Simulation summary

delafossite AgInO2 by r2SCAN → density 7.17 g/cm^3, formation energy ΔEcp relative to the most competing phases -31 meV/atom, cohesive energy 3.98 eV atom⁻¹
Ta24Al16SiN8 (R3, no. 146), non-spin-polarized by r2SCAN → density 11.43 g/cm^3, cohesive energy 6.55 eV atom⁻¹, N(EF) 0.336 per eV per atom
Ca3Tl2Ge3 (Pnma, no. 62) by r2SCAN → density 6.05 g/cm^3, formation energy ΔEcp relative to the most competing phases 118 meV/atom, cohesive energy 3.21 eV atom⁻¹, N(EF) 0.05 per eV per atom
YPtAs (P6_3/mmc, no. 194) by r2SCAN+rVV10 → density 9.96 g/cm^3, formation energy ΔEcp relative to the most competing phases -21 meV/atom, cohesive energy 5.89 eV atom⁻¹, N(EF) 0.22 per eV per atom
Y6In2O (Fm-3m, no. 225) by r2SCAN → density 5.67 g/cm^3, formation energy ΔEcp relative to the most competing phases 58 meV/atom, cohesive energy 4.59 eV atom⁻¹, N(EF) 0.69 per eV per atom
Ta2Mo (I4/mmm, no. 139) by r2SCAN+rVV10 → density 14.94 g/cm^3, formation energy ΔEcp relative to the most competing phases -2 meV/atom, cohesive energy 7.72 eV atom⁻¹, N(EF) 0.91 per eV per atom
MnFe4Ga (P3m1, no. 156) by r2SCAN → density 8.01 g/cm^3, formation energy ΔEcp relative to the most competing phases 111 meV/atom, cohesive energy 4.11 eV atom⁻¹, N(EF) 0.49 per eV per atom
Pr2Zn2I (P-6m2, no. 187) by r2SCAN+rVV10 → density 6.59 g/cm^3, formation energy ΔEcp relative to the most competing phases -31 meV/atom, N(EF) 0.60 per eV per atom